DFT results

Crystal	Symmetry	Theory	Remark	Formation energy referenced to the Pmn21 phases of Ag₂CdSiS₄ and Ag₂CdSiSe₄ [meV per atom]
Ag₄Cd₂Si₂Se₇S	Pm	WC	doubtful: it includes the strain energy of another functional's geometry	-0.661